transition-state theory on r2SCAN+rVV10 run on amorphous SiO2 film surface with an areal OH density of 4.1/nm², RuO4 adsorbed on a full inhibitor layer of pivalic acid (bound by tBuCOOH + OH* → C5H9O2* + H2O; 2.8 per nm²), less one molecule per cell,, surface cell area 1.45 nm² (remark: not checked against measurements; one patch of a glass that a learned potential made; the slab has a lower form; with estimated vibrations) finished: activation energy for molecular desorption from the Arrhenius equation at 250 °C = 0.45 eV, base-10 logarithm of the Arrhenius A factor for non-dissociative desorption in s⁻¹ at 250 °C = 15.4, lg(k_des/s⁻¹), molecular desorption, T = 150 °C = 10.0, lg(k_des/s⁻¹), molecular desorption, T = 250 °C = 11.1, lg(k_des/s⁻¹), molecular desorption, T = 350 °C = 11.7